According to DD-PBE0 on HSE06 geometries, a Tc-for-Ga substitution in InGaZnO4 (IGZO) in P2/m (Ga and Zn ordered in rows, charge +1, spin 3/2, about Cs symmetry, nucleus: Zn with 4 O at 1.96 to 2.02 Å, 3.41 Å from the atom with the most spin, mean of 2 alike) (remark: the isotropic part lacks core polarization) has a ⁶⁷Zn Fermi contact parameter a of 4.24 MHz and a ⁶⁷Zn dipolar hyperfine coupling T (A∥ = a_iso + 2T) of 0.31 MHz.
At the r²SCAN on HSE06 geometries level, V_Zn-Ag_Zn in wurtzite zinc(II) oxide in No. 186 (charge 0, spin 1/2, about Cs symmetry, nucleus: Zn with 4 O at 1.97 to 1.98 Å, 2.99 Å from the atom with the most spin) (remark: the isotropic part lacks core polarization) shows a ⁶⁷Zn Fermi contact parameter a of -4.55 MHz and a ⁶⁷Zn dipolar hyperfine coupling T (A∥ = a_iso + 2T) of 0.01 MHz.
At the PBEsol on HSE06 geometries level, Zn_i in zinc-blende Si0.5Ge0.5 (an ordered alloy, charge +1, spin 1/2, about Td symmetry, nucleus: Zn with 4 Si at 2.50 Å and 6 Ge at 2.83 Å, part of the defect and with the most spin) (remark: another electronic state than HSE06's; not a gapped ground state in this method; the isotropic part lacks core polarization) shows a ⁶⁷Zn Fermi contact parameter a of 1.06 MHz and a ⁶⁷Zn dipolar hyperfine coupling T (A∥ = a_iso + 2T) of 0.00 MHz.
According to DD-PBE0 on HSE06 geometries, Zn_Sn-Ga_Sn in rutile stannic oxide (charge -2, spin 1/2, about Cs symmetry, nucleus: Zn with 6 O at 2.04 to 2.29 Å, part of the defect, 2.29 Å from the atom with the most spin) (remark: the isotropic part lacks core polarization) has a ⁶⁷Zn Fermi contact parameter a of -5.17 MHz and a ⁶⁷Zn dipolar hyperfine coupling T (A∥ = a_iso + 2T) of -0.22 MHz.
At the r²SCAN on HSE06 geometries level, Zn on In's site next to interstitial F in bixbyite In2O3 in Ia-3 (charge -1, spin 1/2, on the In site with 6 O at a mean 2.18 Å, about C1 symmetry, nucleus: Zn with 6 O at 2.01 to 2.28 Å, part of the defect, 2.01 Å from the atom with the most spin) (remark: the isotropic part lacks core polarization) shows a ⁶⁷Zn Fermi contact parameter a of -19.5 MHz and a ⁶⁷Zn dipolar hyperfine coupling T (A∥ = a_iso + 2T) of 1.59 MHz.